Calculated properties

Calculations on N substituting for Se (NSe) in copper magnesium tin selenide (Cu$_2$MgSnSe$_4$) [I-4] with DD-RSH-CAM yield an E(0/1-) - E$_{VBM}$ of 1.06 eV and an E$_{CBM}$ - E(0/1-) of 0.29 eV.
Calculations on Si substituting for Al (SiAl) in AuAlTe$_2$ [Ibam] with DD-RSH-CAM yield an E(1+/0) - E$_{VBM}$ of 1.35 eV, an E$_{CBM}$ - E(1+/0) of 0.26 eV, an E(0/1-) - E$_{VBM}$ of 1.61 eV and an E$_{CBM}$ - E(0/1-) of 0.00 eV.